First-principles data

HSE06 predicts that O_i point defect near the interface of a-HfO2 on a-InGa3Zn2O8 (0.4 Å into the amorphous InGa3Zn2O8 from interface 2, bonded to 1 Ga + 1 Hf + 1 O at charge 0, bonded to 1 Ga + 2 Hf + 1 Zn at charge -2) (remark: one site in one model) has a net spin moment, q = -2 of 0.00 μB, a closest-neighbor bond length of the O atom, to Ga, charge state -2 of 1.898 Å and an IAO charge of the O atom, charge state -2 of -0.86 e.
HSE06 ΔSCF on r2SCAN+rVV10 geometries gives a Cl atom (bonded to Al, and to Zr of the surface) of intact adsorbed AlCl3 on OH-terminated m-ZrO2(-111) (4.5 bridging OH nm⁻²) (0.75 nm⁻² coverage) (remark: its lab check passed, but had no case like this; a bond of the surface opens) an E_B(Cl 2p3/2) (adsorbate-free surface E_vac = 0, calibrated to one experimental line) of 203.52 eV.
optB88-vdW//rev-vdW-DF2 gives cyclo[CH2CH2CH2CH2CH2CH2] adsorbed on Mo/Si-terminated tetragonal MoSi2(110) (remark: the same calculation in rev-vdW-DF2 missed its lab check) an adsorbate binding energy (negative = attractive) of -0.75 eV and a ΔE_f [CH4(g)/H2(g) reference] of 3.08 eV.
DLPNO-CCSD(T)/CBS//B3LYP-D4 plus ωB97M-V/SMD solvation gives the OH⁻-induced splitting of the Si–N bond of the water-solvated silicon nitride cluster Si(NH2)3-NH2 (microsolvated by 2 extra waters, 1 mol/L etchant, associative route) (remark: this method missed its lab check; ωB97M-V's Si-N barriers are far below those from measured etch rates) a largest free energy barrier at 25 °C measured from the reactants or any preceding minimum of 73.7 kJ/mol and a per-bond log10 TST rate (rate in s⁻¹) for 1 M etchant at T = 25 °C of -0.1.
PBEsol on HSE06 geometries gives a substitutional Au impurity at the Si site in beta-SiC (3C polytype, charge -1, spin 1, about C3v symmetry, nucleus: C with 3 Si at 1.83 to 1.85 Å and 1 Au at 2.14 Å, 2.14 Å from the atom with the most spin, mean of 3 alike) (remark: the ground state is unsure) an A_iso(¹³C) of 10.4 MHz, a b(¹³C) (where A∥ = a + 2b) of 11.7 MHz and a site spin magnetisation (Voronoi-cell integration) of 0.275 electrons.
DD-PBE0 on HSE06 geometries predicts that Si on Ga's site next to Ti on Ga's site in beta-Ga2O3 (C2/m) (charge +1, spin 1/2, on the Ga site with 4 O at a mean 1.84 Å and the Ga site with 6 O at a mean 2.00 Å, about Cs symmetry) has an integrated spin density summed over all Ga sites of 0.02 electrons, an integrated spin density summed over all O sites of 0.08 electrons, an integrated spin density summed over all Si sites of 0.00 electrons and an integrated spin density summed over all Ti sites of 0.90 electrons.
ωB97M-V//r2SCAN+rVV10 predicts that the reaction Hf* + 4 Cl* + 2 iPrOH(g) → Hf vacancy + HfCl2(OiPr)2(g) + 2 HCl(g) at a top Hf atom (originally bonded to 4 O and 3 Cl) on chlorinated monoclinic HfO2(-111), with 9.2 Cl per nm² (1.31 nm² cell) (remark: r2SCAN+rVV10 missed its lab check on which materials etch; includes the strain of a crowded layer; may include a rearrangement of the surface) has an overall reaction energy per atom removed of 1.88 eV.
r2SCAN on r2SCAN+rVV10 geometries predicts that an N atom (in C16H40N4Ta, which has no bond to the surface; bonded to 2 C and Ta; one of 2 alike) of reacted Ta(NtBu)(NEt2)3 (turned into C16H40N4Ta (with H from the slab, with no bond to the surface)) on ruthenium (0001) bearing a complete H adlayer in the fcc positions (0.63 nm⁻² coverage) (remark: other products may be lower) has a Bader effective charge of nitrogen in the ground state of -1.27 e and an initial-state ΔBE(N 1s) range across like atoms (max − min) of 0.23 eV.